Computed values

formula	symmetry	case	theory	computed band gap [eV]	experiment
tetragonal rubidium uranate (Rb2UO4)	I4/mmm	-	DD-RSH-CAM	6.21	-
monoclinic Ag5Te2Se	C2/c	(001) biaxial strain, ε = -1.2%	r²SCAN	0.00	-
monoclinic Mo2Cr2C3	C2/m	-	revTPSS	0.00	-
tetragonal YZrGe	I4/mmm	-	HSE06	0.00	-
cubic LaCuO3	-	-	WC	0.00	-
triclinic Te2O3F2	P-1	[100] axis strained uniaxially by +1.2%	HSE06+D3(BJ)	4.67	-
cubic PtCu3	Pm-3m	(110) biaxial strain, ε = +2%	PBEsol	0.00	unstrained PtCu3 (ordered L1_2, Pm-3m): band gap = 0 eV (metallic, no gap)
hexagonal Sc3RhPd2Ga3	P-62m	-	PBEsol	0.00	-